Calculated properties

Calculations on FeB-type HfSi in Pnma with PBE0 yield a formation energy per atom of -0.88 eV/atom. Measurements on it find a formation enthalpy of -34 kcal/mol (298 K, listed as formation energy).